| Crystal | System | Theory | Remark | Energy change on moving the solute from its most stable bulk Ru site to the most stable segregation site (negative if bound) [eV] |
|---|---|---|---|---|
| F-doped Σ7 (0001) twist grain boundary of hcp Ru | solute coverage 0.75 atoms/nm² | GGA-PBEsol | the same calculation in r2SCAN missed its lab check | -1.56 |